First-principles data

When a free-standing 0.98 nm diameter [110] nanowire of cubic TiN [Fm3̄m] (24 atoms per unit cell, composition Ti₁₂N₁₂) is calculated with RPBE on rescaled r2SCAN geometries (remark: this method missed its lab check on elements' work functions), the work function is 4.00 eV. We ran r2SCAN+rVV10 on Al on free-standing graphene with a quadruple vacancy formed by removing one C and its three nearest neighbours (initial adsorption site, periodic layer of 68 atoms per supercell) and found that its WF, atom side is 4.83 eV. We ran rev-vdW-DF2 on CH₃O adsorbed on IrSi(011) with Si termination (axes b < a < c) (1.57 nm² of surface per periodic cell) and found that its Φ at 0.6 adsorbates per nm² is 4.85 eV, its adsorbate Bader charge, averaged over the adlayer, at 0.6 adsorbates/nm² is -0.79 e, its Φ at 2.5 adsorbates per nm² is 4.64 eV, its adsorbate Bader charge, averaged over the adlayer, at 2.5 adsorbates/nm² is -0.79 e, its Φ at 3.8 adsorbates per nm² is 4.54 eV and its adsorbate Bader charge, averaged over the adlayer, at 3.8 adsorbates/nm² is -0.79 e. We ran r²SCAN on a free-standing 2.9 nm thick (100) film of tetragonal CuAl₂ [I4/mcm] (29 atomic planes thick, aluminum outermost on each side, initially 1.09 Å from the aluminum plane beneath) (remark: this method missed its lab check on elements' work functions) and found that its work function is 4.53 eV. When atomic Cl adlayer on Si-terminated NbSi₂(101̄2) (1.53 nm² of surface per periodic cell) is calculated with rev-vdW-DF2 (remark: the surface itself rearranges; at best metastable in rev-vdW-DF2; may be far too high, as forms that rebuild the surface were set aside), the Φ at 13.0 adsorbates per nm² is 5.59 eV and the adsorbate Bader charge, averaged over the adlayer, at 13.0 adsorbates/nm² is -0.65 e. We ran r2SCAN+rVV10 on one Cd atom on free-standing graphene with a divacancy whose 4 rim atoms are each terminated by one H (initial adsorption site, periodic layer of 74 atoms per supercell) and found that its WF, atom side is 4.34 eV. When a free-standing 0.43 nm diameter [100] nanowire of orthorhombic Ru₂Si [Pnma] (6 atoms per unit cell, composition Ru₄Si₂) is calculated with r²SCAN (remark: this method missed its lab check on elements' work functions; magnetic here, unlike the bulk, perhaps spuriously), the work function is 4.41 eV. We ran r²SCAN on a free-standing 0.54 nm thick (010) film of orthorhombic PtSi [Pnma] (3 monolayers) (remark: this method missed its lab check on elements' work functions) and found that its work function is 4.91 eV. When an isolated Fe adatom on free-standing graphene containing a Stone-Wales defect (initial adsorption site, periodic layer of 72 atoms per supercell) is calculated with r2SCAN+rVV10, the WF, atom side is 4.31 eV. When a free-standing 0.99 nm diameter [111] nanowire of cubic Cu [Fm3̄m] (42 atoms per period) is calculated with RPBE on rescaled r2SCAN geometries (remark: this method missed its lab check on elements' work functions), the work function is 4.11 eV. We ran rev-vdW-DF2 on layer of H adatoms on the Si-terminated (112) surface of tetragonal MoSi₂ (1.24 nm² of surface per periodic cell) and found that its Φ at 0.8 adsorbates per nm² is 4.61 eV, its adsorbate Bader charge, averaged over the adlayer, at 0.8 adsorbates/nm² is -0.62 e, its Φ at 2.4 adsorbates per nm² is 4.74 eV, its adsorbate Bader charge, averaged over the adlayer, at 2.4 adsorbates/nm² is -0.62 e, its Φ at 4.8 adsorbates per nm² is 4.86 eV and its adsorbate Bader charge, averaged over the adlayer, at 4.8 adsorbates/nm² is -0.58 e. We ran r²SCAN on a free-standing 1.7 nm thick (001) film of orthorhombic TiSi₂ [Fddd] (cell axes a, b, c in order of increasing length, atomic layers: 8, adsorbate: ordered atomic H on the top side, areal density: 5.1 atoms/nm²) (remark: this method missed its lab check on elements' work functions) and found that its WF (avg. of top and bottom faces) is 3.74 eV.